Simulation summary

Ti<sub>2</sub>Co<sub>3</sub>Ni<sub>2</sub>Al<sub>3</sub> in P4mm (at p = 4 GPa) was studied in PBEsol, where its volume change equals -2.018 %.
SnBi3O7 in C2221 was studied in MACE-MPA-0 (machine-learned potential), where its minimum optical phonon frequency ω<sub>min</sub> at the Γ point (imaginary modes negative) equals -37.11 1/cm.
MnGeSe<sub>3</sub> in Cmcm was studied in LDA+U, where its magnetic moment equals 0.8 μB/atom.
Within rev-vdW-DF2, CdGeI<sub>4</sub> in C2/m is found to have a minimum optical phonon frequency ω<sub>min</sub> at the Γ point (imaginary modes negative) of 37.30 1/cm.
orthorhombic TaNi<sub>3</sub> (-2% axial strain in the [100] direction) was studied in r²SCAN, where its electronic density of states near the Fermi level (within about 0.2 eV) equals 0.589 states/eV per atom, its strain-induced change in total energy equals 4.926 meV atom⁻¹ and its uniaxial normal stress (compression negative) equals -6.413 GPa.
SrMnIrAs<sub>2</sub> in F222 was studied in optPBE-vdW, where its volume equals 20 Å^3/atom.
Within rVV10, AlSbSe<sub>4</sub> in C2/m is found to have a formation energy from the elements of -0.3 eV atom⁻¹.
Within PBEsol+D3(BJ), InGaTe<sub>2</sub> in P3m1 (remark: doubtful: the gap is so narrow that the bands may be inverted) is found to have an electron effective mass of 0.07 m0.
C<sub>20</sub>H<sub>18</sub> in C2 ((001)-plane biaxial strain: +3.6%) was studied in HLE16, where its m<sub>h</sub>* (harmonic average over directions) equals 5.317 m0.
Within r²SCAN, LaPtAuCd<sub>2</sub> in P4/nmm is found to have a formation energy from the elements of -0.6 eV atom⁻¹.
Ni<sub>5</sub>SnP in P4/mmm was studied in LDA, where its formation energy from the elements equals -0.4 eV atom⁻¹.
Within PET-OMat-S (machine-learned potential), Mn<sub>2</sub>IrNi<sub>3</sub>Ga<sub>2</sub> in P-4m2 is found to have a single-crystal elastic constant C44 of 109.7 GPa, a Poisson's ratio (Voigt–Reuss–Hill average) of 0.320, a longitudinal acoustic velocity (polycrystalline average) of 4.964 km s⁻¹, an aggregate shear-wave velocity V<sub>S</sub> of 2.555 km s⁻¹ and a Debye temperature Θ<sub>D</sub> from the average sound velocity of 365.8 K.
Within r2SCAN+D3(BJ), AgNCO in Cm is found to have a volume of 14 Å^3/atom.
Co<sub>7</sub>Ni<sub>3</sub> in C2/m was studied in r²SCAN, where its volume equals 11 Å^3/atom.
Pd<sub>2</sub>Ni<sub>3</sub>In<sub>2</sub> in C2/m was studied in TASK, where its electronic density of states near the Fermi level (within about 0.2 eV) equals 0.611 states/eV per atom.
Within LDA, Nb<sub>3</sub>Cr<sub>5</sub> in Im-3m (remark: doubtful: it includes the strain energy of another functional's geometry) is found to have a formation energy from the elements of 0.1 eV atom⁻¹.
CuInGaTe<sub>4</sub> in P222 was studied in LDA, where its electronic density of states near the Fermi level (within about 0.2 eV) equals 0.558 states/eV per atom.
Within MACE-MPA-0 (machine-learned potential), Co<sub>3</sub>Pt<sub>4</sub>Cu in P4/mmm is found to have a modulus of rigidity (Hill average) of 97.39 GPa, a Young's modulus (Voigt–Reuss–Hill average) of 254.8 GPa, a single-crystal elastic constant C11 of 396.1 GPa, a single-crystal elastic constant C12 of 106.9 GPa, a single-crystal elastic constant C13 of 176.3 GPa and a single-crystal elastic constant C33 of 286.0 GPa.
AgPbI<sub>3</sub> in Cmcm was studied in PBEsol, where its minimum optical phonon frequency ω<sub>min</sub> at the Γ point (imaginary modes negative) equals -32.70 1/cm.
Within SG4, Cu<sub>6</sub>SnMoS<sub>8</sub> in F-43m is found to have a m<sub>h</sub>* (harmonic average over directions) of 0.495 m0.
In<sub>2</sub>B<sub>3</sub>N<sub>5</sub> in I-4m2 (at p = 8 GPa) was studied in HSE06, where its electron effective mass equals 0.32 m0.
ZnSiP2 in Pna21 (-1.5% uniaxial strain along [100]) was studied in PBEsol, where its median energy of optical excitations equals 4.288 eV, its strain-induced change in total energy equals 1.997 meV atom⁻¹ and its uniaxial normal stress (compression negative) equals -2.205 GPa.
Within PET-OMAD-S (machine-learned potential), La<sub>4</sub>SnTe<sub>4</sub> in C2/m is found to have a minimum optical phonon frequency ω<sub>min</sub> at the Γ point (imaginary modes negative) of 40.54 1/cm.
Within SevenNet-0 (machine-learned potential), Sc<sub>3</sub>Cu<sub>4</sub> in I4/mmm is found to have a volume of 17 Å^3/atom.